First-principles data

Task: estimate the r2SCAN+rVV10 result for a Si atom (in C6H14NSi; bonded to 2 H and N, and to N of the surface) of reacted SiH3(NiPr2) (split into C6H14NSi (on N and Si), H (on Si) and 2 × H (on N)) on clean β-Si3N4(0001) surface (coverage 0.67 per nm²) (remark: the surface is metastable, as it has a lower form; other products may be lower).
Answer: Si-H bond length (min) 1.47 Å, d_max(Si–H) 1.49 Å, Si–N bond length 1.74 Å, d(Si–N_surf) 1.78 Å and vertical distance above the highest heavy atom of the adsorbate-free surface 1.6 Å

Q: What does r2SCAN+rVV10 give for a Si atom (in H2ISi; bonded to 2 H and I, and to O of the surface) of reacted SiH2I2 (split into H2ISi (on O) and I (on La)) on hydroxylated hexagonal La2O3(0001), with 10.0 OH per nm² (coverage 0.83 per nm²) (remark: one of several forms of this termination; the surface is metastable, as it has a lower form; other products may be lower)?
A: The Si-H bond length (min) is 1.48 Å, the d_max(Si–H) is 1.49 Å, the Si–I bond length is 2.51 Å, the d(Si–O_surf) is 1.60 Å and the vertical distance above the highest heavy atom of the adsorbate-free surface is 1.5 Å.

Q: What does r2SCAN+rVV10 give for a Si atom (bonded to 3 H and N, and to 2 Ni of the surface) of intact adsorbed SiH3(NEt2) on bare NiSi(010), in the setting Pnma, whose b is the shortest axis (coverage 0.89 per nm²) (remark: the thin slab distorts; the surface is metastable, as it has a lower form)?
A: The Si-H bond length (min) is 1.48 Å, the d_max(Si–H) is 1.71 Å, the Si–N bond length is 1.87 Å, the shortest Si–Ni bond length to the surface is 2.21 Å, the longest Si–Ni(surf) bond length is 2.26 Å and the vertical distance above the highest heavy atom of the adsorbate-free surface is 2.0 Å.

Q: What does r2SCAN+rVV10 give for a Si atom (in H8NSi3; bonded to 3 H and N) of reacted trisilylamine (split into H8NSi3 (on Cu) and H (on Cu)) on bare Cu(100) (coverage 0.99 per nm²) (remark: other products may be lower)?
A: The Si-H bond length (min) is 1.48 Å, the d_max(Si–H) is 1.54 Å, the Si–N bond length is 1.75 Å and the vertical distance above the highest heavy atom of the adsorbate-free surface is 2.7 Å.

Task: estimate the r2SCAN+rVV10 result for a Si atom (in SiH2; bonded to 2 H, and to 2 O of the surface) of reacted SiH2I2 (split into SiH2 (on O) and 2 × I (on Zn)) on hydroxyl-terminated wurtzite ZnO(0001) with bridging OH at a surface density of 5.6 nm⁻² (coverage 0.92 per nm²) (remark: the slab has an unscreened polarization field; other products may be lower).
Answer: Si-H bond length (min) 1.48 Å, d_max(Si–H) 1.53 Å, shortest Si–O bond length to the surface 1.59 Å, longest Si–O(surf) bond length 1.67 Å and vertical distance above the highest heavy atom of the adsorbate-free surface 1.1 Å